Calculated properties

tetragonal BZrN2Cl (space group I-4m2, tetragonal)
functional: vdW-DF-cx
ΔEf: -1.45 eV/atom

trigonal NbSn2S6 (space group P-3m1, trigonal), pressurized to 3 GPa
functional: rev-vdW-DF2
a: 3.540 Å
lattice constant c: 16.72 Å
mass per unit volume: 4.783 g/cm³
average nearest-neighbor distance ⟨dNN⟩: 2.535 Å
average distance from the Nb site to its 6 nearest neighbors: 2.509 Å